Calculated properties

crystal	space group	system	functional	remark	result
lithium silver zinc bromide LiAgZnBr4	I-4	-	LAK	doubtful: it includes the strain energy of another functional's geometry	heat of formation -1.27 eV atom⁻¹
dilithium peroxide	C2/m	uniaxial strain ∥ [010]: -3.6%, transverse dimensions constant	HSE06+BSE	-	Eb^exc of the direct-exciton ground state 2.725 eV; photon energy of the first optically allowed exciton resonance 4.248 eV
Mn-Fe-Ir-Al compound MnFeIr6Al4	C2/m	-	DFT-r2SCAN	-	magnetization M 0.75 μ_B/atom
Ge1 In1 Te2	R-3m	-	vdW-DF	-	lowest zone-center optical phonon frequency (negative if imaginary) -33.04 cm-1
Ru-Pd-Al compound RuPd3Al4	Im-3m	-	DFT-PBEsol	-	density of electronic states g(E) within roughly 0.4 eV on either side of the Fermi level 0.431 states/eV per atom; polycrystalline shear modulus in the Voigt-Reuss-Hill approximation 52.93 GPa; isotropic Young's modulus in the Voigt–Reuss–Hill (VRH) scheme 145.0 GPa; highest zone-center phonon frequency of the computed cell 314.8 cm-1; formation energy referenced to the Pm-3m phases of PdAl and RuAl -24.33 meV atom⁻¹; Poisson's ratio from the Hill-averaged bulk and shear moduli 0.369
Si2Ge3C	Imm2	-	GFN1-xTB (tight binding)	without LO-TO splitting	top zone-centre optical mode 497 cm-1
hafnium tin oxide HfSnO4	I-4m2	-	DFT-PBEsol	without LO-TO splitting	top zone-centre optical mode 703 cm-1
ordered Sr1.75Ca0.25N	R3m	-	PET-MAD-S 1.6 (machine-learned potential)	-	lowest zone-center optical phonon frequency (negative if imaginary) 90.64 cm-1
cesium carbide CsC2	I4/mmm	-	DFT-PBEsol	-	basal-plane resistivity scaling figure of merit (ρ0λ) 1119 10⁻¹⁶ Ω m²; c-axis resistivity scaling figure of merit (ρ0λ) 7.554 10⁻¹⁶ Ω m²
Br1 F4 Na5	I4/m	-	DFT-r2SCAN	-	electron effective mass m* 0.49 mₑ
manganese indium carbide Mn3InC	Pm-3m	-	DFT-PBEsol	-	magnetization M 0.85 μ_B/atom
Hf-Pd-Ga compound HfPdGa	P-6m2	-	DFT-PBEsol	without LO-TO splitting	top zone-centre optical mode 233 cm-1
Nb4WC2N3	P-6m2	-	DFT-r2SCAN	-	density 9.480 g/cm^3; average nearest-neighbor distance 2.218 angstrom; cell length a 2.963 angstrom; c-axis length 14.32 angstrom; avg. NN distance at the W site (6 neighbors) 2.198 angstrom
Br1 Cl3 F4 Rb2 Sc2	I4mm	-	r2SCAN+D3(BJ)	-	average electronic part of the relative permittivity 2.631; polarization-averaged long-wavelength refractive index 1.622; birefringence n∥ − n⊥ relative to the optic axis 0.140
silver indium tin oxide AgInSnO4	I-4	-	DFT-HSE06	-	lowest zone-center optical phonon frequency (negative if imaginary) 49.32 cm-1
ScPd5S	P4/mmm	-	DFT-r2SCAN	-	atomic volume 15.7 Å^3/atom